Crystal & Symmetry & Theory & Result \\
\hline
TbCl2F & #15 & r²SCAN & √⟨u_a²⟩ of F at 298 K 0.121 Å; rms vibrational amplitude of F in the b direction at 298 K 0.133 Å; r.m.s. amplitude of thermal vibration of F along the c-axis at T = 298 K 0.121 Å \\
MoIn$_{2}$SbO$_{8}$ & Cmmm & r²SCAN+U & √⟨u_a²⟩ of Sb at 298 K 0.051 Å; rms vibrational amplitude of Sb in the b direction at 298 K 0.062 Å; r.m.s. amplitude of thermal vibration of Sb along the c-axis at T = 298 K 0.052 Å; √⟨u_a²⟩ of O at 298 K 0.076 Å; rms vibrational amplitude of O in the b direction at 298 K 0.088 Å; r.m.s. amplitude of thermal vibration of O along the c-axis at T = 298 K 0.066 Å \\
AgYSrSe$_{2}$S & Cmcm & r²SCAN & √⟨u_a²⟩ of Y at 298 K 0.083 Å; rms vibrational amplitude of Y in the b direction at 298 K 0.100 Å; r.m.s. amplitude of thermal vibration of Y along the c-axis at T = 298 K 0.089 Å; √⟨u_a²⟩ of Se at 298 K 0.096 Å; rms vibrational amplitude of Se in the b direction at 298 K 0.094 Å; r.m.s. amplitude of thermal vibration of Se along the c-axis at T = 298 K 0.102 Å \\
MnLiBO$_{3}$ & P$\bar{6}$ & r²SCAN+U & r.m.s. amplitude of thermal vibration of Li along the c-axis at T = 298 K 0.117 Å; rms vibrational amplitude of lithium in a direction perpendicular to c at 298 K 0.101 Å; r.m.s. amplitude of thermal vibration of Mn along the c-axis at T = 298 K 0.094 Å; rms vibrational amplitude of manganese in a direction perpendicular to c at 298 K 0.087 Å; r.m.s. amplitude of thermal vibration of B along the c-axis at T = 298 K 0.085 Å; rms vibrational amplitude of boron in a direction perpendicular to c at 298 K 0.076 Å \\
Al$_{4}$SrO$_{7}$ & C2/c & r²SCAN & √⟨u_a²⟩ of O at 298 K 0.092 Å; rms vibrational amplitude of O in the b direction at 298 K 0.086 Å; r.m.s. amplitude of thermal vibration of O along the c-axis at T = 298 K 0.083 Å \\
VS & P6$_{3}$/mmc & r²SCAN & r.m.s. amplitude of thermal vibration of V along the c-axis at T = 298 K 0.072 Å; rms vibrational amplitude of vanadium in a direction perpendicular to c at 298 K 0.076 Å; r.m.s. amplitude of thermal vibration of S along the c-axis at T = 298 K 0.074 Å; rms vibrational amplitude of sulfur in a direction perpendicular to c at 298 K 0.070 Å \\
ZnBaOSe & P3m1 & r²SCAN & r.m.s. amplitude of thermal vibration of Se along the c-axis at T = 298 K 0.118 Å; rms vibrational amplitude of selenium in a direction perpendicular to c at 298 K 0.099 Å \\
BiSr$_{3}$O$_{3}$Cl$_{3}$ & Pnma & r²SCAN & √⟨u_a²⟩ of O at 298 K 0.105 Å; rms vibrational amplitude of O in the b direction at 298 K 0.102 Å; r.m.s. amplitude of thermal vibration of O along the c-axis at T = 298 K 0.127 Å; √⟨u_a²⟩ of Cl at 298 K 0.141 Å; rms vibrational amplitude of Cl in the b direction at 298 K 0.146 Å; r.m.s. amplitude of thermal vibration of Cl along the c-axis at T = 298 K 0.136 Å \\
Mn$_{5}$C$_{2}$ & C2/c & r²SCAN & √⟨u_a²⟩ of Mn at 298 K 0.072 Å; rms vibrational amplitude of Mn in the b direction at 298 K 0.069 Å; r.m.s. amplitude of thermal vibration of Mn along the c-axis at T = 298 K 0.064 Å; √⟨u_a²⟩ of C at 298 K 0.099 Å; rms vibrational amplitude of C in the b direction at 298 K 0.077 Å; r.m.s. amplitude of thermal vibration of C along the c-axis at T = 298 K 0.065 Å \\
GaNa$_{3}$B$_{4}$O$_{9}$ & P2$_{1}$/m & r²SCAN & √⟨u_a²⟩ of B at 298 K 0.082 Å; rms vibrational amplitude of B in the b direction at 298 K 0.080 Å; r.m.s. amplitude of thermal vibration of B along the c-axis at T = 298 K 0.078 Å; √⟨u_a²⟩ of O at 298 K 0.090 Å; rms vibrational amplitude of O in the b direction at 298 K 0.093 Å; r.m.s. amplitude of thermal vibration of O along the c-axis at T = 298 K 0.085 Å \\
WYB$_{4}$ & Pbam & r²SCAN & √⟨u_a²⟩ of Y at 298 K 0.053 Å; rms vibrational amplitude of Y in the b direction at 298 K 0.053 Å; r.m.s. amplitude of thermal vibration of Y along the c-axis at T = 298 K 0.052 Å; √⟨u_a²⟩ of W at 298 K 0.041 Å; rms vibrational amplitude of W in the b direction at 298 K 0.041 Å; r.m.s. amplitude of thermal vibration of W along the c-axis at T = 298 K 0.042 Å \\
LiKTe & P4/nmm & r²SCAN+rVV10 & r.m.s. amplitude of thermal vibration of K along the c-axis at T = 298 K 0.154 Å; rms vibrational amplitude of potassium in a direction perpendicular to c at 298 K 0.145 Å; r.m.s. amplitude of thermal vibration of Li along the c-axis at T = 298 K 0.151 Å; rms vibrational amplitude of lithium in a direction perpendicular to c at 298 K 0.149 Å; r.m.s. amplitude of thermal vibration of Te along the c-axis at T = 298 K 0.130 Å; rms vibrational amplitude of tellurium in a direction perpendicular to c at 298 K 0.116 Å \\
RuMgNd$_{2}$O$_{6}$ & P2$_{1}$/c & r²SCAN & √⟨u_a²⟩ of Nd at 298 K 0.077 Å; rms vibrational amplitude of Nd in the b direction at 298 K 0.079 Å; r.m.s. amplitude of thermal vibration of Nd along the c-axis at T = 298 K 0.078 Å; √⟨u_a²⟩ of Mg at 298 K 0.071 Å; rms vibrational amplitude of Mg in the b direction at 298 K 0.077 Å; r.m.s. amplitude of thermal vibration of Mg along the c-axis at T = 298 K 0.072 Å \\
Gd2TiO5 & Pnma & r²SCAN & √⟨u_a²⟩ of O at 298 K 0.094 Å; rms vibrational amplitude of O in the b direction at 298 K 0.081 Å; r.m.s. amplitude of thermal vibration of O along the c-axis at T = 298 K 0.091 Å \\
HgCu$_{2}$GeSe$_{3}$S & Cm & r²SCAN & √⟨u_a²⟩ of Cu at 298 K 0.140 Å; rms vibrational amplitude of Cu in the b direction at 298 K 0.130 Å; r.m.s. amplitude of thermal vibration of Cu along the c-axis at T = 298 K 0.142 Å; √⟨u_a²⟩ of Hg at 298 K 0.159 Å; rms vibrational amplitude of Hg in the b direction at 298 K 0.141 Å; r.m.s. amplitude of thermal vibration of Hg along the c-axis at T = 298 K 0.156 Å \\
ScBiO$_{4}$ & P2/c & r²SCAN & √⟨u_a²⟩ of Bi at 298 K 0.061 Å; rms vibrational amplitude of Bi in the b direction at 298 K 0.060 Å; r.m.s. amplitude of thermal vibration of Bi along the c-axis at T = 298 K 0.057 Å; √⟨u_a²⟩ of Sc at 298 K 0.067 Å; rms vibrational amplitude of Sc in the b direction at 298 K 0.071 Å; r.m.s. amplitude of thermal vibration of Sc along the c-axis at T = 298 K 0.066 Å \\
AgCu2AsS4 & I-42m & r²SCAN & r.m.s. amplitude of thermal vibration of S along the c-axis at T = 298 K 0.114 Å; rms vibrational amplitude of sulfur in a direction perpendicular to c at 298 K 0.105 Å \\
SrY2S4 & Pnma & r²SCAN & √⟨u_a²⟩ of Sr at 298 K 0.111 Å; rms vibrational amplitude of Sr in the b direction at 298 K 0.090 Å; r.m.s. amplitude of thermal vibration of Sr along the c-axis at T = 298 K 0.101 Å; √⟨u_a²⟩ of Y at 298 K 0.092 Å; rms vibrational amplitude of Y in the b direction at 298 K 0.080 Å; r.m.s. amplitude of thermal vibration of Y along the c-axis at T = 298 K 0.085 Å \\
Sr3Ga3Ge2NbO14 & P321 & r²SCAN & r.m.s. amplitude of thermal vibration of Sr along the c-axis at T = 298 K 0.085 Å; rms vibrational amplitude of strontium in a direction perpendicular to c at 298 K 0.089 Å; r.m.s. amplitude of thermal vibration of Ga along the c-axis at T = 298 K 0.072 Å; rms vibrational amplitude of gallium in a direction perpendicular to c at 298 K 0.078 Å; r.m.s. amplitude of thermal vibration of Ge along the c-axis at T = 298 K 0.072 Å; rms vibrational amplitude of germanium in a direction perpendicular to c at 298 K 0.076 Å \\
Sc2RuSi2 & C2/m & r²SCAN & √⟨u_a²⟩ of Si at 298 K 0.075 Å; rms vibrational amplitude of Si in the b direction at 298 K 0.068 Å; r.m.s. amplitude of thermal vibration of Si along the c-axis at T = 298 K 0.071 Å \\
KSnC$_{2}$O$_{4}$F & P2$_{1}$/c & r²SCAN+rVV10 & √⟨u_a²⟩ of K at 298 K 0.151 Å; rms vibrational amplitude of K in the b direction at 298 K 0.141 Å; r.m.s. amplitude of thermal vibration of K along the c-axis at T = 298 K 0.136 Å; √⟨u_a²⟩ of Sn at 298 K 0.132 Å; rms vibrational amplitude of Sn in the b direction at 298 K 0.118 Å; r.m.s. amplitude of thermal vibration of Sn along the c-axis at T = 298 K 0.151 Å \\
Nb$_{2}$Mg$_{3}$O$_{8}$ & C2/m & r²SCAN & √⟨u_a²⟩ of Mg at 298 K 0.079 Å; rms vibrational amplitude of Mg in the b direction at 298 K 0.072 Å; r.m.s. amplitude of thermal vibration of Mg along the c-axis at T = 298 K 0.072 Å; √⟨u_a²⟩ of Nb at 298 K 0.057 Å; rms vibrational amplitude of Nb in the b direction at 298 K 0.066 Å; r.m.s. amplitude of thermal vibration of Nb along the c-axis at T = 298 K 0.070 Å \\
Cr$_{2}$Zr & Cmcm & r²SCAN & √⟨u_a²⟩ of Zr at 298 K 0.080 Å; rms vibrational amplitude of Zr in the b direction at 298 K 0.080 Å; r.m.s. amplitude of thermal vibration of Zr along the c-axis at T = 298 K 0.079 Å; √⟨u_a²⟩ of Cr at 298 K 0.075 Å; rms vibrational amplitude of Cr in the b direction at 298 K 0.083 Å; r.m.s. amplitude of thermal vibration of Cr along the c-axis at T = 298 K 0.079 Å \\
Hf$_{2}$MnBa$_{3}$O$_{9}$ & P$\bar{3}$m1 & r²SCAN+U & r.m.s. amplitude of thermal vibration of O along the c-axis at T = 298 K 0.077 Å; rms vibrational amplitude of oxygen in a direction perpendicular to c at 298 K 0.077 Å \\
Ag2SO4 & I-42m & r²SCAN & r.m.s. amplitude of thermal vibration of Ag along the c-axis at T = 298 K 0.197 Å; rms vibrational amplitude of silver in a direction perpendicular to c at 298 K 0.144 Å; r.m.s. amplitude of thermal vibration of S along the c-axis at T = 298 K 0.169 Å; rms vibrational amplitude of sulfur in a direction perpendicular to c at 298 K 0.120 Å; r.m.s. amplitude of thermal vibration of O along the c-axis at T = 298 K 0.228 Å; rms vibrational amplitude of oxygen in a direction perpendicular to c at 298 K 0.165 Å \\
HfY$_{3}$N$_{4}$ & Cmmm & r²SCAN & √⟨u_a²⟩ of N at 298 K 0.065 Å; rms vibrational amplitude of N in the b direction at 298 K 0.066 Å; r.m.s. amplitude of thermal vibration of N along the c-axis at T = 298 K 0.065 Å \\
KCdZn$_{2}$B$_{2}$O$_{6}$F & P$\bar{3}$1c & r²SCAN & r.m.s. amplitude of thermal vibration of B along the c-axis at T = 298 K 0.100 Å; rms vibrational amplitude of boron in a direction perpendicular to c at 298 K 0.076 Å; r.m.s. amplitude of thermal vibration of O along the c-axis at T = 298 K 0.138 Å; rms vibrational amplitude of oxygen in a direction perpendicular to c at 298 K 0.082 Å; r.m.s. amplitude of thermal vibration of F along the c-axis at T = 298 K 0.093 Å; rms vibrational amplitude of fluorine in a direction perpendicular to c at 298 K 0.185 Å \\
MoCa$_{2}$O$_{4}$ & Pbca & r²SCAN+U & √⟨u_a²⟩ of O at 298 K 0.087 Å; rms vibrational amplitude of O in the b direction at 298 K 0.087 Å; r.m.s. amplitude of thermal vibration of O along the c-axis at T = 298 K 0.082 Å \\
Zn(NH$_{3}$)CO$_{3}$ & Pna2$_{1}$ & r²SCAN+rVV10 & √⟨u_a²⟩ of H at 298 K 0.237 Å; rms vibrational amplitude of H in the b direction at 298 K 0.241 Å; r.m.s. amplitude of thermal vibration of H along the c-axis at T = 298 K 0.231 Å \\
La$_{2}$SiO$_{4}$Se & Pbcm & r²SCAN & √⟨u_a²⟩ of La at 298 K 0.078 Å; rms vibrational amplitude of La in the b direction at 298 K 0.083 Å; r.m.s. amplitude of thermal vibration of La along the c-axis at T = 298 K 0.091 Å; √⟨u_a²⟩ of Si at 298 K 0.062 Å; rms vibrational amplitude of Si in the b direction at 298 K 0.070 Å; r.m.s. amplitude of thermal vibration of Si along the c-axis at T = 298 K 0.066 Å \\
SnBrCl & Pnma & r²SCAN+rVV10 & √⟨u_a²⟩ of Sn at 298 K 0.149 Å; rms vibrational amplitude of Sn in the b direction at 298 K 0.163 Å; r.m.s. amplitude of thermal vibration of Sn along the c-axis at T = 298 K 0.174 Å; √⟨u_a²⟩ of Br at 298 K 0.164 Å; rms vibrational amplitude of Br in the b direction at 298 K 0.142 Å; r.m.s. amplitude of thermal vibration of Br along the c-axis at T = 298 K 0.150 Å \\
RuZnTeO$_{6}$ & P4$_{2}$nm & r²SCAN & r.m.s. amplitude of thermal vibration of Zn along the c-axis at T = 298 K 0.060 Å; rms vibrational amplitude of zinc in a direction perpendicular to c at 298 K 0.075 Å; r.m.s. amplitude of thermal vibration of Ru along the c-axis at T = 298 K 0.046 Å; rms vibrational amplitude of ruthenium in a direction perpendicular to c at 298 K 0.051 Å; r.m.s. amplitude of thermal vibration of Te along the c-axis at T = 298 K 0.047 Å; rms vibrational amplitude of tellurium in a direction perpendicular to c at 298 K 0.051 Å \\